Within DFT (r2SCAN), an In atom (neighbours O at 2.04, 2.05, 2.07 and 2.08 Å; nearest metal Ga at 3.27 Å; 4.55 Å from the defect) at an O vacancy (charge +1; the missing O was bonded to 1 In, 1 Ga and 2 Zn; nearest metals Ga at 1.7 Å, Zn at 2.1 Å, Zn at 2.2 Å, In at 2.4 Å and Zn at 3.5 Å) in amorphous indium gallium zinc oxide with an atomic ratio of In:Ga:Zn = 4:2:3 (remark: a learned potential made the glass; this form is never the stable one in HSE06) is found to have an integrated s spin density within the atom's PAW sphere of 0.003 electrons, a p contribution to the atom's net spin in its projector augmented-wave (PAW) sphere of 0.002 electrons and a d-orbital spin population in the atom's PAW sphere of 0.000 electrons. Within ωB97M-V/SMD//B3LYP-D4, the aqueous reaction HF + H4F2O3Si3 (SMILES F[Si]1(F)O[SiH2]O[SiH2]O1) → SiF3(OSiH2OSiH2OH) (in pure water, 1 M undissociated molecules, continuum solvation only) (remark: checked against only a few measurements; the continuum hydrates HF too weakly) is found to have a ΔG of reaction (25 °C) of -10.3 kJ mol⁻¹ and an electronic energy of reaction of -42.1 kJ mol⁻¹. Within B2GP-PLYP-D3(BJ)//ωB97X-D3(BJ), the electron-attachment-induced fragmentation of vapor-phase SiHFBr into SiHBr⁻ and neutral F (remark: not checked against measurements) is found to have a thermochemical threshold Eth(0 K) of 3.85 eV. Within rev-vdW-DF2, the reaction H2* → 2 H* on Ni/Si-terminated NiSi(111) precovered with 5.2 H per nm² (1.16 nm² cell) (remark: this method missed its lab check on clean surfaces' barriers; the layer rearranges into a higher form than its reference, and a lower one may exist; the search may have missed a lower arrangement of the layer) is found to have an activation barrier relative to the adsorbed reactant of 0.58 eV, an Ea of the reverse step, with the products adsorbed apart as the reference of 0.49 eV and a transition-state energy relative to the gas-phase reactant of 0.50 eV.